Computed values

Ga6Hf10N (space group P-31m) by PET-MAD-S 1.6 (machine-learned potential) => mean atomic volume 18.2 A^3/atom
HgNi2Sc3 (space group P4/mmm) by r²SCAN => mean atomic volume 17.5 A^3/atom